First-principles data

Within r²SCAN on r²SCAN+rVV10 geometries, a surface Mo atom (bonded to H and 10 Mo, and to Si of the adsorbate; level with the adsorbate-free surface's top heavy atom) beside reacted Si(nPr)(OMe)3 (split into C5H13O2Si (on Mo) and CH3O (on Mo)) on bare Mo(110) (coverage 0.65 per nm²) (remark: other products may be lower) is found to have an initial-state Bader charge of Mo (no core hole) of 0.08 e and a Bader charge of Mo with the core hole (hole charge included) of -0.36 e.
Within r²SCAN+rVV10, one Mo atom on free-standing monolayer h-BN with a six-atom hole (one ring) whose 6 rim atoms each carry one H (where it lands) is found to have a Q_B(Mo) of 0.13 e, an atomic moment of molybdenum by Hirshfeld analysis of 5.55 Bohr magnetons, a net magnetic moment (spin) of 6 Bohr magnetons and a minimum Mo–B distance of 2.86 angstrom.